DFT results

## amorphous phase of InGaZnO4 (270 K/ps quench), O atom (bonded to 3 In and 1 Ga at 1.88 to 2.32 Å), quenched sample no. 8, free of defects
HSE06 on r2SCAN geometries results
remark: such values missed their lab check; a learned potential made the glass; the sign means little, as η is near 1
¹⁷O NMR quadrupolar coupling parameter C_Q: 2.08 MHz

## the reaction SiCl2* → SiCl* + Cl* on Cu(111)
harmonic transition-state theory on RPBE//rev-vdW-DF2 results
log10 k_fwd (s⁻¹) at 200 °C: 7.4
log10 k_fwd (s⁻¹) at 300 °C: 8.3
log10 k_fwd (s⁻¹) at 400 °C: 8.9
log10 of the reverse rate constant in s⁻¹ at 300 °C, per site at unit coverages: 9.6
log10 of the reaction probability per gas-surface collision at 300 °C: 0.0

## Ir_Zr substitutional defect in amorphous Ru50Zr50, arithmetic mean over sites
RPBE on r2SCAN geometries results
remark: not checked against measurements; a learned potential made the glass; only 1 site gave a value; sites were chosen for an easy hop of the host's atom
binding energy to a neighboring Zr vacancy (positive = attractive): 0.00 eV
hopping barrier to a neighbouring vacant Zr site: 0.41 eV

## Σ7 (312) twin boundary in B20 CoSi
r2SCAN + Landauer transport results
remark: this method missed its lab check on pure metals' clean boundaries; sensitive to the cell, as the crystal has few channels; may not be converged
area-specific resistance: 59.2 fΩ m²
mean electron reflectance: 79.7 %
conductance per area from the Landauer formula: 0.01346 ×10¹⁵ S/m²

## TiN (titanium nitride) [Fm-3m], under [221] uniaxial tensile stress
r²SCAN results
small-strain Young's modulus: 469 GPa

## 180° domain wall on the (10-10) plane in wurtzite GaN, IDB* zigzag inversion domain boundary, +3% biaxial strain perpendicular to the c axis
r2SCAN+rVV10 results
⟨d(Ga)⟩ in the domain interior: 1.974 Å
average bond length of Ga at the domain wall: 1.971 Å
d_mean(Ga) at the domain-wall-motion transition state: 1.987 Å

## CHF3 on unpassivated, bare Ti(0001), adsorbed as the whole molecule, 0.84 per square nanometre
r2SCAN+rVV10 results
remark: the slab's magnetism is unchecked; the slab's magnetism is probably much exaggerated
adsorption-induced work function change: -0.09 eV
magnitude of the net Hirshfeld spin moment on the adsorbate: 0.15 Bohr magnetons

## product-side complex on the gas-phase ligand-exchange pathway from Rh(CH2CHCH2)3 + AlI3 to Rh(CH2CHCH2)2I + Al(CH2CHCH2)I2, multiplicity: singlet
PW6B95-D3(BJ)//ωB97X-D3(BJ) results
remark: not checked against measurements
ΔH_298 with respect to the isolated reactants: -115.8 kJ/mol

## antipolar Hf0.5Zr0.5O2 (orthorhombic, Pbca, No. 61) with cation-site occupancies of 12.5% Al and 6.25% Si and a compensating O-site vacancy fraction of 3.12%, fully relaxed, single Hf13Zr13Al4Si2O62 SQS
GGA-PBEsol results
remark: not checked against measurements
shortest edge length of the pseudo-cubic unit cell: 4.950 Å
bpc (apc ≤ bpc ≤ cpc): 5.052 Å
long-axis lattice parameter of the pseudocubic cell: 5.152 Å

## reaction GaOBr(g) + e⁻ → GaO⁻(g) + Br(g)
PBE0-D3(BJ)//ωB97X-D3(BJ) results
remark: not checked against measurements
0 K thermochemical threshold energy: 0.72 eV

## gaseous MoF2
ωB97M-V//PBE0-D3(BJ) results
spin multiplicity 2S+1 of the electronic ground state: 5

## adsorbate-free Si(100) with buckled Si-Si dimers in a p(2×2) arrangement, surface Si atom (bonded to 3 Si, and to Si of the adsorbate; 0.4 Å below the adsorbate-free surface's top heavy atom) beside intact adsorbed SiH2(NMe2)2, adsorbed at a surface density of 0.85 × 10¹⁴ per cm²
r2SCAN on r2SCAN+rVV10 geometries results
remark: partly dissociated, with a bond stretched by over 18%
Bader atomic charge q(Si) in the electronic ground state: -0.01 e
final-state Bader charge of Si, including the core-hole charge: -1.45 e

## the gas-phase dissociative electron attachment e⁻ + ZrCl3(OtBu) → ZrCl2(OtBu) + Cl⁻
B2GP-PLYP-D3(BJ)//ωB97X-D3(BJ) results
remark: not checked against measurements
0 K thermochemical threshold energy: 1.56 eV

## N impurity at the coincidence-matched Ir(111)/Ta(110) (bcc) heterointerface, one solute per 0.77 nm² of interface, lattice-matched at 6:5 surface cells with a 19.5° twist, mismatch strain of 0.8% and -1.3% taken up by Ta
RPBE results
remark: the same calculation in r2SCAN missed its lab check; an idealized interface, with no sites tried inside the Ta; the conductor would break within itself first
Rice-Wang ΔW_sep per solute, solute retained on the cleaved Ir surface (< 0 embrittling): 1.50 eV

## *AlH2Cl → *AlH2 + *Cl on the Al/Co-terminated CoAl(110) facet
rev-vdW-DF2 results
remark: this method missed its lab check
activation barrier relative to the adsorbed reactant: 0.89 eV
Ea,app (from the gas-phase reactant): -2.64 eV

## solid Al(hfac)3, molecular crystal, space group P21/c, 4 formula units per primitive cell, hypothetical packing copied from the Cr analogue
r2SCAN-D4//rev-vdW-DF2 results
remark: the same calculation in rev-vdW-DF2 missed its lab check on differences between like compounds
energy of sublimation in the static-lattice approximation: 123.2 kJ/mol
ΔH_sub(298 K): 117.4 kJ/mol
dispersion component (D4) of the static energy of sublimation: 77.4 kJ/mol